DFT results

Q: What does MACE-MPA-0+D3(BJ) (machine-learned potential) give for orthorhombic HfTiZr₂O₈ (hafnium titanium zirconium oxide) in C222?
A: The cell volume per atom is 13.8 Å^3/atom.

Q: What does PET-OMat-S+D3(BJ) (machine-learned potential) give for a neutral C interstitial in smithsonite (ZnCO3) in R-3c (40-atom cell, from the pure elements)?
A: The formation energy is 4.68 eV.

Task: estimate the r2SCAN result for rhombohedral Sn₃Ge₅ (tin germanide) in R3m.
Answer: mean density of states in a window of roughly ±0.4 eV centred on E_F 0.063 states/eV per atom

Q: What does SevenNet-l3i5 (machine-learned potential) give for a (001) slab of monoclinic RuNiSi₂ (ruthenium nickel silicide) in P2₁ (9.1-Å-thick slab)?
A: The surface energy γ is 1.52 J/m2.

Q: What does AM05 give for a neutral germanium vacancy defect (site 2 of 2) in monoclinic GeSi₄ in Cm (Si-rich environment, 30 atoms per supercell) (remark: doubtful: it includes the strain energy of another functional's geometry)?
A: The formation energy is 3.61 eV.

Q: What does PET-OMat-S (machine-learned potential) give for an ultrathin sheet of monoclinic AlVSe₄ (aluminum vanadium selenide) in P2/m (1-layer) (remark: doubtful: it includes the strain energy of another functional's geometry)?
A: The E_f is -0.60 eV per atom.

Task: estimate the PBE result for a (101̄0) slab of hexagonal GaSe (gallium selenide) in P6₃/mmc (6.5-Å-thick slab).
Answer: average nearest-neighbour interatomic distance 2.690 Å, distance between the top and bottom atomic planes of the slab 5.167 Å and shortest nearest-neighbor distance 2.674 Å

Q: What does HSE06@PBE give for ZnO in F-43m?
A: The calculated E_g (direct) is 2.357 eV.
Experiment gives it a band gap of 3.27 eV (zinc blende).